Calculated properties

crystal & system & method & remark & defect formation energy ΔH$_D$,q (q = 0, E$_F$ = E$_V$) [eV] & formation energy (E$_F$ = E$_g$/2) [eV] \\
\hline
rutile MgF$_2$ & point defect Ar$_{i}$, in the growth that favours it most, with chemical potentials relative to the elements of 0 eV for Ar & r2SCAN with HSE06 band edges & a lower state may be missing; not checked against measurements & 4.92 & 4.92 \\